DFT results

Formula; Space group; Functional; Remark; ΔH_mix relative to CuZn (Pm-3m) and CuPd (Pm-3m) [meV per atom]
Cu3Zn2Pd; P-3m1, no. 164; PET-MAD-S 1.6 (machine-learned potential); doubtful: the cell and its end members may not have kept one structure; -81.35